According to r2SCAN+rVV10, (cyclopentadienyl)tris(dimethylamido)hafnium adsorbed on a full inhibitor layer of 1-hexyne (bound by BuCCH → C6H9* + ½ H2; 5.4 per nm²), less one molecule per cell, on clean W(110) (1.48 nm² cell) has a shortest distance from the molecule's H to an inhibitor's H of 2.20 Å, a height of the precursor's Hf above the undisturbed layer's top heavy atom of 2.9 Å and a net Bader charge of the adsorbed molecule of 0.02 e.
According to r2SCAN+rVV10, bis(tert-butylimido)bis(dimethylamido)molybdenum adsorbed on a full inhibitor layer of butanethiol (bound by BuSH → C4H9S* + ½ H2; 5.9 per nm²) on clean Mo(110) (1.54 nm² cell) has a shortest distance from the molecule's H to an inhibitor's H of 2.17 Å, a height of the precursor's Mo above the undisturbed layer's top heavy atom of 4.2 Å and a net Bader charge of the adsorbed molecule of 0.01 e.
At the r2SCAN+rVV10 level, bis(ethylcyclopentadienyl)ruthenium adsorbed on a full inhibitor layer of butanoic acid (bound by nPrCOOH → C4H7O2* + ½ H2; 6.3 per nm²) on clean Ru(0001) (1.57 nm² cell) shows a shortest distance from the molecule's H to an inhibitor's H of 2.20 Å, a height of the precursor's Ru above the undisturbed layer's top heavy atom of 4.3 Å and a net Bader charge of the adsorbed molecule of 0.00 e.
At the r2SCAN+rVV10 level, bis(ethylcyclopentadienyl)ruthenium adsorbed on a full inhibitor layer of (3-aminopropyl)triethoxysilane (bound by APTES + H* → SiC7H18NO2* + C2H6O; 1.4 per nm²) on amorphous SiO2 with 4.1 OH per nm² (1.45 nm² cell) (remark: one patch of a glass that a learned potential made; the slab has a lower form) shows a shortest distance from the molecule's H to an inhibitor's H of 2.18 Å, a height of the precursor's Ru above the undisturbed layer's top heavy atom of 1.0 Å and a net Bader charge of the adsorbed molecule of 0.01 e.
At the r2SCAN+rVV10 level, bis(ethylbenzene)molybdenum adsorbed on a full inhibitor layer of ethanol (bound by EtOH → C2H5O* + ½ H2; 6.7 per nm²), less one molecule per cell, on bare TiN(100) (1.78 nm² cell) shows a shortest distance from the molecule's H to an inhibitor's H of 2.11 Å, a height of the precursor's Mo above the undisturbed layer's top heavy atom of 2.5 Å and a net Bader charge of the adsorbed molecule of 0.09 e.
According to r2SCAN+rVV10, bis(ethylcyclopentadienyl)ruthenium adsorbed on a full inhibitor layer of 3-hexyne (bound by hexyne + H* → C6H11*; 2.5 per nm²) on OH-terminated amorphous HfO₂ (6.7 OH nm⁻²) (1.19 nm² cell) (remark: one patch of a glass that a learned potential made) has a shortest distance from the molecule's H to an inhibitor's H of 2.17 Å, a height of the precursor's Ru above the undisturbed layer's top heavy atom of 1.6 Å and a net Bader charge of the adsorbed molecule of 0.01 e.
At the r2SCAN+rVV10 level, bis(ethylcyclopentadienyl)ruthenium adsorbed on a full inhibitor layer of hexanethiol (bound by HexSH → C6H13S* + ½ H2; 6.1 per nm²) on clean Cu(111) (1.48 nm² cell) shows a shortest distance from the molecule's H to an inhibitor's H of 2.25 Å, a height of the precursor's Ru above the undisturbed layer's top heavy atom of 4.0 Å and a net Bader charge of the adsorbed molecule of 0.00 e.